When Si(nPr)(OMe)3 adsorbed on amorphous SiO2 with 2.1 OSiMe3 and 2.1 OH per nm² (coverage 0.69 per nm², intact) is calculated with r2SCAN+rVV10 (remark: one small patch, and a learned potential made the glass; the surface is metastable, as it has a lower form), the minimum H-bond length, surface O-H···O (H···acceptor distance) is 1.73 Å, the largest change in d(Si–O) from the free to the adsorbed molecule is 0.024 Å and the largest change in d(C–O) from the free to the adsorbed molecule is 0.011 Å.